Computed values

a free-standing (111) film of 5 cation layers cut from polar orthorhombic (Pca21) Hf0.5Zr0.5O2, polar axis c, Hf and Zr in alternate planes, with 1 H2O taken up on each face per 45 Å² cell; LDA on r2SCAN+rVV10 geometries (remark: not checked against measurements; sensitive to the arrangement of H); electron potential energy in vacuum outside the positive polar surface minus that outside the negative one: -1.61 eV
free-standing (101) slab of polar orthorhombic (Pca21) HfO2 with 8 cation layers, polar axis c, with 1 H2O taken up on each face per 36 Å² cell; r2SCAN+rVV10 (remark: not checked against measurements; it may have no barrier to the lower form; sensitive to the arrangement of H; only metastable); electron potential energy in vacuum outside the positive polar surface minus that outside the negative one: -2.26 eV; ionisation energy minus that of the adsorbate-free film (taken from the bulk valence band edge, mean of both sides): 0.23 eV